First-principles data

HfSiC₂ in R3m; SevenNet-0 (machine-learned potential); formation enthalpy -0.19 eV atom⁻¹